Within HSE, ordered CdS0.25Se0.75 (space group R3m) ((0001)-plane biaxial strain: +2%, cell clamped out of plane) is found to have a minimum optical phonon frequency ω_min at the Γ point (imaginary modes negative) of 31.57 1/cm.